Simulation summary

Formula	System	Theory	Remark	Change in work function on coating [eV]
pristine (111) facet of Al	ordered monolayer of the thiol C12H10S (R-SH → RS* + ½ H2, R = biphenyl-4-yl), molecular coverage 3.63 nm⁻², 1 per periodic cell	optB88-vdW on rev-vdW-DF2 geometries	this kind of calculation missed its lab check; such changes were mostly too negative; noisy by about 0.05 eV; a thicker slab binds a little more weakly	-0.53